{"formula": "LaCuSiN", "sg": "P4/nmm", "xc": "r²SCAN", "absorption of a small sphere in water (400 to 700 nm) [μm²/μm³]": 17, "absorption of a small sphere in water (700 to 1350 nm) [μm²/μm³]": 11}
{"formula": "NdAsS", "sg": "Pnma", "xc": "r²SCAN", "states at the Fermi level per eV per atom of its element (Nd 5d)": 0.004, "states at the Fermi level per eV per atom of its element (As 4s)": 0.002, "states at the Fermi level per eV per atom of its element (As 4p)": 0.006, "states at the Fermi level per eV per atom of its element (S 3p)": 0.001}
{"formula": "MgLiK2Cl5", "sg": "Cmc2_1", "xc": "r²SCAN+rVV10", "mean electron effective mass [electron masses]": 0.44}
{"formula": "K6CoSe4", "sg": "P63mc", "xc": "r²SCAN+rVV10 shifted to the HSE06 gap", "refractive index at 589 nm (across c)": 2.05, "refractive index at 589 nm (along c)": 2.03}
{"formula": "CsPuH2Br8", "sg": "P-1", "xc": "HSE", "theoretical least direct gap [eV]": 1.54}
{"formula": "Zr6CBr12", "sg": "R-3", "xc": "r²SCAN + SOC", "valence spin splitting [meV]": 0.00, "valence spin splitting coefficient α [eV Å]": 0.00, "conduction spin splitting [meV]": 0.00, "conduction spin splitting coefficient α [eV Å]": 0.00}
{"formula": "TlPdHo", "sg": "P-62m", "xc": "r²SCAN", "unscreened plasma energy of free electrons [eV]": 3.66, "least unscreened plasma energy over polarisations [eV]": 2.81, "lowest plasmon [eV]": 11.52, "sunlight absorbed by an opaque piece [%]": 44, "daylight through a 10 nm film [%]": 24, "width of hyperbolic range [eV]": 0.00}
{"formula": "Bi3Ca6P", "sg": "C2/m", "xc": "r²SCAN shifted to the HSE06 gap + SOC", "refractive index at long wavelengths": 3.15, "electronic permittivity": 9.90, "refractive index at 589 nm": 4.00, "birefringence at long wavelengths": 0.107, "birefringence at 589 nm": 0.178, "onset of direct absorption at 1 per μm [eV]": 1.03}
{"formula": "Ga2CaTeO6", "sg": "C2/c", "xc": "r²SCAN", "hole mass (at 28° from the normal to the ab plane) [m_e]": 2.0, "hole mass (along b) [m_e]": 5.5, "hole mass (at 3° from [10−1]) [m_e]": 11}
{"formula": "SrK8Po6", "sg": "I-42m", "xc": "r²SCAN+rVV10", "mean Bader charge (K) [e]": 0.77, "mean Bader charge (Sr) [e]": 1.42, "mean Bader charge (Po) [e]": -1.26}
{"formula": "CdMg2P2", "sg": "P3m1", "xc": "r²SCAN", "electron density of states mass [m_e]": 0.96, "effective density of conduction states at 300 K [per cm³]": 2.4e+19, "distance to the next conduction band [eV]": 0.88, "hole mass [m_e]": 0.44, "hole density of states mass [m_e]": 0.89, "effective density of valence states at 300 K [per cm³]": 2.1e+19}
{"formula": "Al2PdIrCo2Mn2", "sg": "P-4m2", "xc": "r²SCAN", "net magnetic moment [μB per atom]": 1.2}
{"formula": "BaAgBiS3", "sg": "P21/m", "xc": "r²SCAN+rVV10", "distance to the next valence band [eV]": 0.19}
{"formula": "VSc2MgO6", "sg": "P1", "xc": "r²SCAN+U", "magnetisation [T]": 0.11}
{"formula": "GaNi4Y", "sg": "Cmmm", "xc": "r²SCAN", "reflectance (450 nm) [%]": 56, "reflectance (550 nm) [%]": 63, "reflectance (633 nm) [%]": 63, "reflectance (650 nm) [%]": 63}
{"formula": "Gd2Ge2O7", "sg": "P1", "xc": "r²SCAN", "electrons per atom (filled shells, Gd 5d)": 1.1, "band centre from the valence band top (filled shells, Gd 5d) [eV]": -2.74, "electrons per atom (filled shells, Gd 4f)": 7.1, "band centre from the valence band top (filled shells, Gd 4f) [eV]": -2.35, "electrons per atom (filled shells, Ge 4s)": 0.5, "band centre from the valence band top (filled shells, Ge 4s) [eV]": -6.88}
{"formula": "C11H7O3Re", "sg": "P-1", "xc": "r²SCAN+rVV10", "distance to the next valence band [eV]": 0.01}
{"formula": "SnHfCuS3", "sg": "Pmma", "xc": "r²SCAN+rVV10", "volume [Å³ per atom]": 21}
{"formula": "Cu2PdBa", "sg": "R3m", "xc": "r²SCAN", "colour CIELAB (L*)": 74, "colour CIELAB (a*)": 3, "colour CIELAB (b*)": -2, "colour CIELAB (C*)": 3}
{"formula": "Bi2Sn5Y3", "sg": "Cmmm", "xc": "r²SCAN+rVV10", "states at Fermi level with spin-orbit coupling [per eV per atom]": 0.43}
{"formula": "PtPd4Cr", "sg": "Pmmm", "xc": "r²SCAN", "states at the Fermi level [per eV per atom]": 1.45}
{"formula": "Mn2K3Cl2F5", "sg": "I4/mmm", "xc": "r²SCAN+U", "mean electron effective mass [electron masses]": 0.51}
{"formula": "La2Cu3", "sg": "Cmce", "xc": "r²SCAN", "formation energy [eV per atom]": -0.1}
{"formula": "LuNa3Si2O7", "sg": "P6_3/m", "xc": "r²SCAN", "mean Bader charge (Na) [e]": 0.88, "mean Bader charge (Lu) [e]": 2.26, "mean Bader charge (Si) [e]": 3.31, "mean Bader charge (O) [e]": -1.65}